Simulation summary

At the r²SCAN level, C on Si's site next to N on C's site in 3C-SiC (space group F-43m) (3C polytype, charge +1, C3v symmetry, atom: the defect's N, with 3 Si as neighbours) shows a highest local vibrational mode (LVM) frequency with only this atom allowed to move of 729 1/cm, an Einstein wavenumber along the intermediate principal axis (all other atoms fixed) of 725 1/cm and an Einstein-oscillator wavenumber ν̃_E for one atom vibrating along its axis of smallest force constant in an otherwise rigid lattice of 476 1/cm.

According to RPBE at r2SCAN's lattice, aluminum-site silicon neighboring aluminum-site zirconium in wurtzite AlN (space group P63mc, #186) (charge +1, C1 symmetry, atom: the defect's Si, with 4 N as neighbours) has a highest local vibrational mode (LVM) frequency with only this atom allowed to move of 573 1/cm.